Calculated properties

formula, space group, method, result
T2-phase Ta5GeB2, -, DFT (r2SCAN), unscreened plasma energy of free electrons 3.56 eV; least unscreened plasma energy over polarisations 3.50 eV; lowest plasmon 22.44 eV; sunlight absorbed by an opaque piece 46 %; daylight through a 10 nm film 24 %; width of hyperbolic range 0.00 eV
Fr2Te2Se3, C2/m, r²SCAN+rVV10, volume 38 Å³ per atom
Rb2AgBi, Cmcm, r²SCAN+rVV10, electron mass (along b) 0.18 m_e; electron mass (along c) 0.21 m_e; electron mass (along a) 0.25 m_e
NiSc2SnO6, R3, r²SCAN+U, Neel temperature 5.4 K; mean field temperature 7.2 K; Curie Weiss temperature -4.8 K; magnon bandwidth 2.0 meV; fastest magnon speed 1.1 km/s; slowest magnon speed 0.62 km/s